Computed values

[B3LYP-D4/C-PCM with no outer waters] ZnF3(H2O)2⁻ (aq), trigonal bipyramidal, S = 0: O-H bond length of the most positive H = 0.971 Å, zero-point energy = 135.9 kJ/mol, coordination number of Zn = 5
[B3LYP-D4/C-PCM with no outer waters] Al(C10H12N2O8)(OH)²⁻ (aq), octahedral, singlet, ligand bound by 2 amine N and 3 carboxyl O; ligand, in any protonation state: ethylenediaminetetraacetate: O-H bond length of the most positive H = 0.965 Å, zero-point energy = 666.3 kJ/mol, coordination number of Al = 6
[B3LYP-D4/C-PCM with no outer waters] Sb(HPO4)(OH)2(H2O)⁻ (aq), seesaw, singlet, ligand bound by 1 phosphoryl O, protonated at phosphoryl O; ligand, in any protonation state: phosphate: O-H bond length of the most positive H = 0.971 Å, zero-point energy = 203.7 kJ/mol, coordination number of Sb = 4
[B3LYP-D4/C-PCM with no outer waters] [Ru(C3H2O4)(OH)(H2O)3] dissolved in water, octahedral, doublet, ligand bound by 2 carboxyl O; ligand, in any protonation state: malonate: O-H bond length of the most positive H = 0.973 Å, zero-point energy = 378.9 kJ/mol, coordination number of Ru = 6
[B3LYP-D4/C-PCM with no outer waters] aqueous [WO2(C3H3O4)(OH)(H2O)], distorted octahedral, singlet, ligand bound by 2 carboxyl O, protonated at carboxyl O; ligand, in any protonation state: malonate: O-H bond length of the most positive H = 0.979 Å, zero-point energy = 290.8 kJ/mol, coordination number of W = 6
[B3LYP-D4/C-PCM with no outer waters] dication [Ga(C3H5O3)(H2O)4]²⁺ in water, octahedral, singlet, ligand bound by 1 alcohol OH and 1 carboxyl O, protonated at coordinated alcohol O; ligand, in any protonation state: L-lactate: O-H bond length of the most positive H = 0.975 Å, zero-point energy = 488.4 kJ/mol, coordination number of Ga = 6
[B3LYP-D4/C-PCM with no outer waters] [RuF4(H2O)2] dissolved in water, triplet state, octahedral geometry: O-H bond length of the most positive H = 0.975 Å, zero-point energy = 156.3 kJ/mol, coordination number of Ru = 6
[B3LYP-D4/C-PCM with no outer waters] SbOF2(OH)3²⁻ (aq), octahedral coordination, spin singlet: O-H bond length of the most positive H = 0.971 Å, zero-point energy = 118.2 kJ/mol, coordination number of Sb = 6
[B3LYP-D4/C-PCM with no outer waters] aqueous species Pt(C2H4NO2)(H2O)2⁺, square planar, singlet, ligand bound by 1 amine N and 1 carboxyl O; ligand, in any protonation state: glycinate: O-H bond length of the most positive H = 0.975 Å, zero-point energy = 322.4 kJ/mol, coordination number of Pt = 4
[B3LYP-D4/C-PCM with no outer waters] aqueous species Fe(C4H5O4)(OH)(H2O)4⁺, octahedral, sextet, ligand bound by 1 carboxyl O, protonated at carboxyl O; ligand, in any protonation state: succinate: O-H bond length of the most positive H = 0.972 Å, zero-point energy = 544.6 kJ/mol, coordination number of Fe = 6
[B3LYP-D4/C-PCM with no outer waters] AsO(OH)2⁻ (aq), trigonal-pyramidal geometry, singlet state: O-H bond length of the most positive H = 0.974 Å, zero-point energy = 73.1 kJ/mol, coordination number of As = 3
[B3LYP-D4/C-PCM with no outer waters] aqueous species Sn(CH3N5)(OH)(H2O)2⁺, distorted seesaw, singlet, ligand bound by 1 ring N, protonated at ring N; ligand, in any protonation state: 5-aminotetrazolate: O-H bond length of the most positive H = 0.972 Å, zero-point energy = 328.2 kJ/mol, coordination number of Sn = 4
[B3LYP-D4/C-PCM with no outer waters] aqueous [CrF3(OH)(H2O)2]⁻, octahedral, quartet: O-H bond length of the most positive H = 0.972 Å, zero-point energy = 177.6 kJ/mol, coordination number of Cr = 6
[B3LYP-D4/C-PCM with no outer waters] WO2(O2)(OH)⁻ (aq), roughly trigonal bipyramidal, singlet, ligand bound by 2 O; ligand, in any protonation state: peroxide: O-H bond length of the most positive H = 0.970 Å, zero-point energy = 62.5 kJ/mol, coordination number of W = 5
[B3LYP-D4/C-PCM with no outer waters] [TiO(C4H2O4)(H2O)3] dissolved in water, distorted octahedral, singlet, ligand bound by 2 carboxyl O; ligand, in any protonation state: maleate: O-H bond length of the most positive H = 0.972 Å, zero-point energy = 358.0 kJ/mol, coordination number of Ti = 6
[B3LYP-D4/C-PCM with no outer waters] aqueous species Ni(OH)2(H2O)4⁺, spin-1/2 octahedral complex: O-H bond length of the most positive H = 0.973 Å, zero-point energy = 333.5 kJ/mol, coordination number of Ni = 6